First-principles data

Formula & Space group & Theory & Formation energy [eV per atom] & expt. \\
\hline
CaFeP2O7 & P-1 & r²SCAN+U & -2.65 & - \\
PdSeBr₃ & C2/c & r²SCAN+rVV10 & -0.25 & - \\
Sr2Au3Ga & Pmm2 & DFT-r2SCAN & -0.76 & - \\
NaCr(SO₄)₂ & C2/m & r²SCAN+U & -1.89 & - \\
C₁₂H₁₆N₂O₁₂ & P1̄ & r²SCAN+rVV10 & -0.65 & - \\
C₁₆H₁₂F₆N₂O₂Pd & P1̄ & r²SCAN+rVV10 & -0.48 & - \\
LiTa₆O₁₅ & Pmc2₁ & DFT-r2SCAN & -2.95 & - \\
TaNbNi & Fmmm & DFT-r2SCAN & -0.21 & - \\
Mn₂O₃F & Amm2 & r²SCAN+U & -2.08 & - \\
Nb₆VIn & Pm3̄ & DFT-r2SCAN & -0.04 & - \\
La₆Sn₂AsSe₃ & C2/m & r²SCAN+rVV10 & -1.75 & - \\
Bi2ZnS4 & C2/m & DFT-r2SCAN & -0.52 & - \\
Y₃AgIn & Cmcm & DFT-r2SCAN & -0.38 & - \\
K6ReP4 & P63mc & r²SCAN+rVV10 & -0.49 & - \\
C₇H₄INO₄ & P2₁/c & r²SCAN+rVV10 & -0.21 & - \\
Tl₃Cr₂UTe₆ & C2/m & r²SCAN+rVV10 & -0.54 & - \\
Ba₃Au₄Zn₂Al₂ & P3̄m1 & DFT-r2SCAN & -0.55 & - \\
Y2NiIn & P4/mmm & DFT-r2SCAN & -0.47 & - \\
C12H10Hg & P21/c & r²SCAN+rVV10 & 0.08 & - \\
ScZrFeRh & P4mm & DFT-r2SCAN & -0.49 & - \\
Nb₂Fe₃Rh & P6₃/mmc & DFT-r2SCAN & -0.12 & - \\
Ba2Ag5In5 & Pmmm & DFT-r2SCAN & -0.27 & - \\
ZrFeGe2 & Pbam & DFT-r2SCAN & -0.48 & - \\
FrHgPuSe₃ & Cmcm & r²SCAN+rVV10 & -1.32 & - \\
LiTl₂LuBr₆ & P2₁/c & r²SCAN+rVV10 & -1.57 & - \\
FeCoIr₆ & P4/mmm & DFT-r2SCAN & -0.03 & - \\
Sc₄RhGa₃ & Pmm2 & DFT-r2SCAN & -0.73 & - \\
CeHg₂F₈ & I4̄2m & DFT-r2SCAN & -2.67 & - \\
tripotassium hexafluoroaluminate & Fm3̄m & DFT-r2SCAN & -3.42 & K3AlF6 (I41/a): formation enthalpy -3358.1 kJ/mol \\
Li₂CuAt₃ & Cc & r²SCAN+rVV10 & -0.73 & - \\
V4GaAsN2 & P-6m2 & DFT-r2SCAN & -0.84 & - \\
Sr₂Cu₂Al & C2/c & DFT-r2SCAN & -0.14 & - \\